DFT results

compound & case & functional & remark & energy barrier for the molecule to penetrate the adlayer, relative to the gas phase [eV] \\
\hline
MoF$_5$ on F-precovered Mo(110) (7.1 F/nm²) & supercell area of 1.12 nm² & RPBE//rev-vdW-DF2 & a rough estimate, and no saddle; the path's top lies elsewhere & 0.65 \\